DFT results

r²SCAN gives brittle cleavage parallel to the (01-11) crystallographic plane of aluminum(III) oxide [R-3c, no. 167] (corundum-type structure, a corrugated cut whose sides interlock by 0.44 Å, with O outermost on both sides) (remark: this cut was chosen for its relaxed work, and a flat one may break fewer bonds) a rigid separation energy (at a rigid opening of 1.4 Å) of 5.083 J/m², a rigid separation energy (at a rigid opening of 1.9 Å) of 5.865 J/m², a rigid separation energy (at a rigid opening of 2.6 Å) of 6.358 J/m², a rigid separation energy (at a rigid opening of 3.6 Å) of 6.585 J/m² and a rigid separation energy (rigidly separated, far apart) of 6.662 J/m².

r²SCAN gives (001) cleavage with B replacing Si atoms at the fracture plane in moly disilicide [I4/mmm, no. 139] (C11b structure, 2.44 B per nm² or 1 per 4 primitive cells of the plane, charge-neutral cell, cleaved between atomic planes 1.33 Å apart, Si-terminated on both sides) a rigid separation energy (at a rigid opening of 2.2 Å) of 4.688 J/m² and a rigid separation energy (rigidly separated, far apart) of 5.040 J/m².

r²SCAN gives (110) cleavage through a layer of interstitial H in gallium monoarsenide [F-43m, no. 216] (4.4 H/nm² (1 per primitive 2D cell) in the cleavage plane, charge-neutral cell, interlayer spacing of 2.00 Å at the cut, both faces terminated by Ga and As) (remark: the guests' form in the crystal is probably only metastable) a rigid separation energy (at a rigid opening of 0.25 Å) of 0.140 J/m², a rigid separation energy (at a rigid opening of 0.45 Å) of 0.320 J/m², a rigid separation energy (at a rigid opening of 0.65 Å) of 0.534 J/m², a rigid separation energy (at a rigid opening of 0.9 Å) of 0.757 J/m², a rigid separation energy (at a rigid opening of 1.4 Å) of 0.935 J/m² and a rigid separation energy (at a rigid opening of 2.2 Å) of 1.020 J/m².

r²SCAN gives (0001) cleavage with Zn replacing Ru atoms at the fracture plane in elemental ruthenium [P63/mmc, no. 194] (Zn coverage 3.95 atoms nm⁻² or 1 per 4 primitive 1×1 cells, no net cell charge, cleavage through a 2.13 Å interlayer gap) (remark: r2SCAN probably overstates the clean faces' magnetism) a rigid separation energy (at a rigid opening of 2.2 Å) of 4.635 J/m² and a rigid separation energy (rigidly separated, far apart) of 5.084 J/m².

r²SCAN gives cleavage on the (100) plane of ZrO2 [P42/nmc] (tetragonal structure, cut between atomic planes 1.80 Å apart, with Zr and O outermost on both sides) a rigid separation energy (at a rigid opening of 0.15 Å) of 0.170 J/m², a rigid separation energy (at a rigid opening of 0.3 Å) of 0.559 J/m², a rigid separation energy (at a rigid opening of 0.45 Å) of 1.039 J/m², a rigid separation energy (at a rigid opening of 0.49 Å) of 1.172 J/m², a rigid separation energy (at a rigid opening of 0.6 Å) of 1.535 J/m² and a rigid separation energy (at a rigid opening of 0.8 Å) of 2.150 J/m².

r²SCAN gives cleavage through a sheet of interstitial He in the (100) plane of Mo [Im-3m] (2.52 He per nm² or 1 per 4 primitive cells of the plane, neutral cell, cut between atomic planes 1.58 Å apart) (remark: r2SCAN probably overstates the clean faces' magnetism) a rigid separation energy (rigidly separated, far apart) of 5.699 J/m².

r²SCAN predicts that brittle cleavage parallel to the (110) crystallographic plane of cobalt monosilicide [P213, no. 198] (B20 prototype, cleavage between layers separated by 0.39 Å, symmetric Si termination) (remark: r2SCAN probably overstates the clean faces' magnetism) has a rigid separation energy (at a rigid opening of 1.05 Å) of 3.184 J/m², a rigid separation energy (at a rigid opening of 1.4 Å) of 3.712 J/m², a rigid separation energy (at a rigid opening of 1.9 Å) of 3.996 J/m², a rigid separation energy (at a rigid opening of 2.6 Å) of 4.161 J/m², a rigid separation energy (at a rigid opening of 3.6 Å) of 4.280 J/m² and a rigid separation energy (rigidly separated, far apart) of 4.350 J/m².

r²SCAN gives cleavage through a sheet of interstitial C in the (111) plane of CoSi2 [Fm-3m] (fluorite-type structure, 2.05 C per nm² or 1 per 4 primitive cells of the plane, neutral cell, cut between atomic planes 1.53 Å apart, with Si outermost on both sides) a rigid separation energy (rigidly separated, far apart) of 3.340 J/m².

r²SCAN predicts that cleavage on the (100) plane of CuPd [Pm-3m] (cut between atomic planes 1.49 Å apart, with Cu outermost on one side and Pd on the other) has a rigid separation energy (at a rigid opening of 1.05 Å) of 1.949 J/m², a rigid separation energy (at a rigid opening of 1.4 Å) of 2.562 J/m², a rigid separation energy (at a rigid opening of 1.9 Å) of 3.145 J/m², a rigid separation energy (at a rigid opening of 2.6 Å) of 3.549 J/m², a rigid separation energy (at a rigid opening of 3.6 Å) of 3.735 J/m² and a rigid separation energy (rigidly separated, far apart) of 3.787 J/m².